Simulation summary

Compound  Space group  System  Method  Result
Pd2GeSi  P4mm  (110) surface, 19.3 Å film  HSE06 hybrid DFT  mean density of states in a window of roughly ±0.2 eV centred on E_F 0.198 states/eV per atom
Y6P5As  C2/m, monoclinic  neutral P vacancy (V(P)) (site 1 of 3), supercell of 36 atoms  r2SCAN meta-GGA  mean density of states in a window of roughly ±0.4 eV centred on E_F 0.179 states/eV per atom